r2SCAN meta-GGA gives a Si vacancy defect near the (001) Si/Si4O5N2 interface (site with 4 bonded Si neighbours, 3.3 Å into Si from interface 2) (remark: one site in one model; shallow levels aren't counted; includes a wider rearrangement of the stack; the carrier is trapped on other atoms nearby; its rebonding leaves an atom further out short of a bond; a broken-symmetry spin state) a q(EF = EC), Si of 0.00 e.